Calculated properties

DFT-PBEsol run on BaCaIr2Ge6 in Amm2, at 6 GPa finished: lowest zone-center optical phonon frequency (negative if imaginary) = 79.32 cm-1
DFT-PBEsol run on Rb2AuCuTe2 in C2/m, #12 finished: polycrystalline shear wave velocity = 0.907 km/s, Debye temperature from elastic constants = 90.52 K
DFT-HSE06 run on CaInVF6 in P312, #149 finished: atomic volume = 18.4 Å^3/atom
DFT-r2SCAN run on ZrV3C4 in Pmm2, #25 finished: near-Fermi-level density of states (DOS, window half-width ≈ 0.2 eV) = 0.500 states/eV per atom
PET-OMAD-S (machine-learned potential) run on BaCaO2 in P4/mmm (remark: doubtful: the cell and its end members may not have kept one structure) finished: mixing enthalpy with respect to Fm-3m BaO and Fm-3m CaO = 199.2 meV per atom
DFT-r2SCAN run on Hf3TiO8 in C2/m, #12 finished: static dielectric constant κ = 72.3
PBEsol+D3 run on Bi4O4TeS in Cmmm, #65 (remark: doubtful: it includes the strain energy of another functional's geometry) finished: mixing enthalpy with respect to I4/mmm Bi2O2Te and I4/mmm Bi2O2S = 27.19 meV per atom
DFT-PBEsol run on W3S8O in Cmmm, at 6 GPa finished: atomic volume = 24.4 Å^3/atom
DFT (LDA) run on TiTeHI in R3m, #160 finished: computed bandgap = 0.76 eV
DFT-HSE06 run on La3LuO6 in P3m1, #156 finished: computed minimum direct band gap = 5.471 eV
DFT-PBEsol run on LiAlI4 in I-4, #82 (remark: without LO-TO splitting) finished: maximum zone-center phonon frequency (no LO-TO splitting) = 334 cm-1
DFT-HSE06 run on NbRuRhAl in P4mm, #99 (remark: doubtful: it includes the strain energy of another functional's geometry) finished: formation energy = -0.81 eV/atom